Computed values

HSE06 run on intermetallic Ti₄Fe (I4/m, no. 87) finished: density of states within about 0.2 eV of the Fermi energy = 0.859 states/eV per atom
AM05 run on intermetallic Ti₂Co₃Al (R3̄m, no. 166), on the lattice of Sc2Co3Al finished: density of states within about 0.2 eV of the Fermi energy = 1.006 states/eV per atom